Simulation summary

the reaction Si3H8* → SiH3SiH2SiH2* + H* on Si-terminated tetragonal MoSi2(112) precovered with 16.9 Si per nm², 1.24 nm² cell; rev-vdW-DF2 (remark: the layer has a lower arrangement that the search missed; the surface itself rearranges; counts from the reactant's rearranged layer); silicon-hydrogen distance in the activated complex (bond being broken) 1.73 angstrom; imaginary frequency of the transition state (magnitude, rigid slab) 68 cm^-1; net adsorbate charge at the transition state from Bader analysis -0.34 e; ΔZPE‡ (forward) -0.03 eV
H-covered (000-1) surface of AlN, reaction H(g) + H* → H2(g) (abstraction by a radical) at a surface N atom, 3/4 ML H, 1.00 nm² supercell; transition-state theory on r²SCAN+rVV10 (remark: this method missed its lab check on barriers); log10 of the rate in s⁻¹ per unoccupied site for gas-phase reactant at 1 Torr crossing the barrier at 1100 °C 5.0; log10 of the rate in s⁻¹ per unoccupied site for gas-phase reactant at 1 Torr crossing the barrier at 1350 °C 5.1; log10 of the rate in s⁻¹ per unoccupied site for gas-phase reactant at 1 Torr crossing the barrier at 1600 °C 5.2
InGaZnO4 (P2/m), P_O center, ordered cation arrangement, at the O site with 3 In and 1 Zn nearest neighbours, mean distance 2.12 Å, net magnetization 0 μB in charge state +7 and 1 μB in charge state +6, metastable structure in charge state +7; r2SCAN meta-GGA (remark: it has rearranged away from the named sites; one charge is never the lowest (negative U); an unsure charge correction; one vibration describes it poorly; one charge would lose its carrier to a band; from an extrapolated curve; such values missed their lab check); Huang–Rhys factor for lattice relaxation after the charge-state change +7 → +6, evaluated in charge state +6 89
bare C54-TiSi2(001), surface Ti atom (bonded to 8 Si, and to O of the adsorbate; level with the adsorbate-free surface's top heavy atom) beside intact adsorbed H2O2, coverage 0.64 per nm²; PBEsol ΔSCF on r²SCAN+rVV10 geometries (remark: its lab check passed, but had no case like this; the thin slab distorts; the surface is metastable, as it has a lower form; at best metastable, as a reacted form is lower); XPS chemical shift of Ti 2p3/2 from the substrate component 0.57 eV
reaction MoO2(acac)2(g) + 4/3 O3(g) → Mo(s) + 10 CO(g) + 7 H2(g), acac: acetylacetonate; optB88-vdW//rev-vdW-DF2 (remark: this method missed its lab check, putting depositions too far uphill); reaction energy from total electronic energies 5.33 eV; reaction free energy ΔG(T = 200 °C, p_i = 1 bar for each gas) -6.68 eV; reaction free energy ΔG(T = 300 °C, p_i = 1 bar for each gas) -8.77 eV; reaction free energy ΔG(T = 400 °C, p_i = 1 bar for each gas) -10.86 eV
gas-phase dissociative electron attachment e⁻ + Ga(allyl)Me2 → GaMe2⁻ + allyl; ωB97M-V//ωB97X-D3(BJ) (remark: not checked against measurements); thermochemical threshold at 0 K 1.58 eV
Cl atom transfer from adsorbed Al(CH3)Cl to the Al-terminated RuAl(100) surface, leaving Al(CH3)*; rev-vdW-DF2 (remark: this method puts whole depositions too far uphill); energy of reaction with all species adsorbed separately 0.46 eV
one Rh adatom on defective free-standing monolayer 1T-PtSe2 (one Pt vacancy); RPBE on r²SCAN+rVV10 geometries (remark: the same calculation in r2SCAN+rVV10 missed its lab check; a much deeper state that heals the lattice may be missing; a lower state that displaces an atom of the sheet isn't counted); binding energy at the most stable site, relative to the free atom (positive = bound) 5.38 eV; ΔE at the most stable site, relative to an adatom on the defect-free sheet -2.90 eV
gas-phase NH2⁺ formation via e⁻ + InH2(NH2) → InH2 + NH2⁺ + 2e⁻; ωB97M-V//ωB97X-D3(BJ) (remark: not checked against measurements); thermochemical threshold at 0 K 14.41 eV
non-crystalline In–Ga–Zn oxide with [In]:[Ga]:[Zn] = 3:1:2, O atom (bonded to 2 In and 1 Ga; 3.16 Å from the defect) at interstitial H (charge +1; as a hydroxyl; nearest metals In at 2.6 Å, In at 2.6 Å, In at 2.7 Å, In at 3.1 Å and In at 3.3 Å); r2SCAN meta-GGA (remark: not checked against measurements; a learned potential made the glass; without the cell's charged background, about 0.2 eV higher per unit of positive charge; with the core hole its sign may differ); initial-state chemical shift of the O 1s binding energy from its mean in the defect-free film 0.08 eV; initial-state O 1s core-level binding energy shift relative to the same atom in the defect-free structure 0.01 eV
clean (100) surface of CaO, reaction Ca* + Hacac(g) → Ca(acac)* + H* (on O) at a top Ca atom (originally bonded to 5 O), periodic surface cell, 1.37 nm² in area; HSE06-D3(BJ)//r²SCAN+rVV10 (remark: not checked against measurements); ligand-uptake reaction energy -2.40 eV
SiHCl3 adsorbed on Si-terminated HfSi(210) (axes b < c < a); rev-vdW-DF2 (remark: some starts fell apart, so it may be short-lived); shortest adsorbate-to-substrate Cl–Hf bond distance 2.58 angstrom; shortest adsorbate-to-substrate Si–Hf bond distance 2.61 angstrom; shortest adsorbate-to-substrate H–Hf bond distance 1.95 angstrom; maximum Cl-Si bond length within the adsorbate 2.33 angstrom; Si-H bond length of the adsorbed species 1.69 angstrom
single interstitial W atom in a-Ti38B25N37, largest interstitial voids as initial sites, relaxed, arithmetic mean over sites; PBEsol on r²SCAN geometries (remark: not checked against measurements; a learned potential made the glass; the glass settled further at some sites); incorporation energy with respect to bulk W 0.30 eV
the reaction CH3NHC* → CH2NHC* + H* on Ru(10-11); harmonic transition-state theory on rev-vdW-DF2 (remark: this method missed its lab check on barriers); log₁₀ of the forward rate constant k_f (s⁻¹) at 200 °C 5.9; log₁₀ of the forward rate constant k_f (s⁻¹) at 300 °C 7.1; log₁₀ of the forward rate constant k_f (s⁻¹) at 400 °C 7.9; log10 k_b (s⁻¹ per site, unit coverages) at 300 °C 6.4
[Si(C6H5O2)2(OH)2] species in an aqueous medium, tetrahedral, singlet, ligand bound by 2 phenolic O, protonated at phenolic O ×2; ligand, in any protonation state: catecholate; B3LYP-D4/C-PCM with no outer waters; maximum harmonic frequency ω_max 3812 cm^-1
a-InGaO (In:Ga = 1:5), O atom (bonded to 2 In and 2 Ga; 2.83 Å from the defect) at an O vacancy (charge 0; the missing O was bonded to 1 In and 2 Ga; nearest metals In at 1.5 Å, Ga at 1.8 Å, Ga at 2.5 Å, Ga at 3.4 Å and Ga at 3.7 Å); LAK on r²SCAN geometries (remark: such values missed their lab check; a learned potential made the glass); ¹⁷O QCC (C_Q) -2.61 MHz
SiO2 on Si(001) under 1.5% biaxial tension, Si dangling bond (backed by three Si, a centre of the Pb family) near the interface, 0.9 angstroms inside the silicon from interface 1; r2SCAN meta-GGA (remark: one site in one model; shallow levels aren't counted); stable defect charge state q from VBM to CBM of Si 0.00 e
free-standing TiO2 in the rutile structure (P42/mnm, (001) slab, thickness = 10 cation layers), (2×2) cell, 4 HCl(ads)/84 Å² on each side; r²SCAN+rVV10 (remark: not checked against measurements); interlayer separation Δz between cation planes 1 and 2 (plane 1 at the surface, two-face average) 1.206 angstrom; interlayer separation Δz between cation planes 2 and 3 (plane 1 at the surface, two-face average) 1.724 angstrom; interlayer separation Δz between cation planes 3 and 4 (plane 1 at the surface, two-face average) 1.268 angstrom; interlayer separation Δz between cation planes 4 and 5 (plane 1 at the surface, two-face average) 1.677 angstrom; interlayer separation Δz between cation planes 5 and 6 (plane 1 at the surface, two-face average) 1.286 angstrom
methylated amorphous SiO2 with 2.8 × 10¹⁴ Si-CH3/cm² and 1.4 × 10¹⁴ OH/cm² (SiOCH model), ethanol adsorbed, 1.45 nm² of surface per supercell; r²SCAN+rVV10 (remark: one patch of a glass that a learned potential made; the slab may have a lower form); shortest distance from the molecule's O to the surface's H 1.70 angstrom; shortest distance from the molecule's H to the surface's O 2.17 angstrom; net QTAIM (Bader) charge of the adsorbed species 0.03 e
product adduct in the gas-phase ligand-exchange reaction of RhCl3 with AlH3 to give RhHCl2 and AlH2Cl, singlet state; ωB97X-D3(BJ) (remark: a ground state's spin is unsure); ΔS(298 K, 1 bar) relative to separated reactants -139.6 J/(mol K)
Zn-Hf co-doped wurtzite AlN with 8.33% Zn and 8.33% Hf on the cation sites, film orientation (0001), 0% biaxial strain, Al40Zn4Hf4N48 simulation cell, one quasi-random structure; r2SCAN meta-GGA (remark: not checked against measurements); a lattice parameter 3.166 angstrom; c lattice parameter 5.016 angstrom
gaseous OsO2F2, name: difluorodioxoosmium; ωB97X-D3(BJ); ZPE 0.296 eV; min. harmonic vib. freq. 119 cm^-1; harmonic wavenumber of the highest-frequency mode 1116 cm^-1
gas-phase dissociative electron attachment e⁻ + MgEt(OH) → MgEt⁻ + OH; ωB97M-V//ωB97X-D3(BJ) (remark: not checked against measurements); thermochemical threshold at 0 K 3.87 eV
dissociative ionization of gas-phase ZnFCl by electron impact to give ZnCl⁺ + F + 2e⁻; CCSD(T)//ωB97X-D3(BJ) (remark: not checked against measurements); thermochemical threshold at 0 K 14.15 eV
pair of neutral Sc and Ti atoms in vacuum, unrestricted formalism, lowest electronic state obtained; scalar-relativistic r²SCAN; expectation value of S² at a separation of 1.8 Å 0.77; expectation value of S² at a separation of 2 Å 8.96
the gas-phase dissociative ionization e⁻ + ZrF(OH)2 → ZrF(OH) + OH⁺ + 2 e⁻; PBE0-D3(BJ)//ωB97X-D3(BJ) (remark: not checked against measurements; a ground state's spin is unsure); thermochemical threshold at 0 K 18.53 eV
As-for-N substitution at the (21-30) 180° domain wall of wurtzite-structure AlN, IDB* inversion domain boundary, kinks every 2½ unit cells, wall step by motion of these kinks, defect charge 0, 1 defect per 82 Å² of wall; LDA on r²SCAN+rVV10 geometries (remark: not checked against measurements); abs(ΔE) between the two domains 0.000 eV
Zr(NMe2)4 adsorbed on bare Co(0001), molecular adsorbate, areal density 0.68 nm⁻²; rev-vdW-DF2; shortest Zr(adsorbate)-Co(surface) bond length 2.59 angstrom
cyclo[CCHCHCHCH] adsorbed on Al/Rh-terminated RhAl(110); r²SCAN+rVV10//rev-vdW-DF2 (remark: the same calculation in rev-vdW-DF2 missed its lab check); E_f (vs. CH4(g), H2(g)) 6.56 eV
reaction SnOI(g) + e⁻ → SnO(g) + I⁻(g); CCSD(T)//ωB97X-D3(BJ) (remark: not checked against measurements); thermochemical threshold at 0 K -2.43 eV
diamond-cubic Ge (Fd-3m), interstitial Si, neutral, 1e20 defects/cm³; HSE06 (partly with r²SCAN force constants) + T-matrix and Boltzmann transport (remark: the same calculation in r2SCAN missed its lab check; from a small supercell, whose images affect the defect strongly); phonon thermal conductivity at 200 K 52.0 W/(m·K); phonon thermal conductivity at 400 K 29.5 W/(m·K); phonon thermal conductivity at 600 K 21.0 W/(m·K)
wurtzite AlN with La on 8.33% of the cation sites, stress-free, one quasi-random Al44La4N48 cell; r2SCAN meta-GGA (remark: the same calculation in r2SCAN+rVV10 missed its lab check); ε_∞ perpendicular to c 4.65; electronic dielectric constant along [0001] 4.80